Computed values

We ran PBE+D3(BJ) on a (010)-oriented zinc silicate surface (Pbam) (14.0 Å thick) and found that its computed band gap is 2.05 eV. Experimentally, bulk Zn2SiO4 (willemite, R-3) has a band gap of 5.4 eV.